DFT results

compound & case & method & remark & mean length of the stretching bonds [Å] \\
\hline
hydroxylated α-cristobalite SiO$_{2}$(101) (single silanols, 4.9 OH/nm²) & band of the O-H stretch of OH bonded to Al (one mode per cell) at the reacting site after the step Al-O-H* + HfCl4 → Al-O-HfCl3* + HCl (earlier: AlMe3 monomer binds at O-H and loses Me as CH4, then H2O replaces the grafted group's Me with OH, releasing CH4 (twice)), lateral cell size 1.6 nm² & DFT-PBEsol & the product may have lower forms & 0.967 \\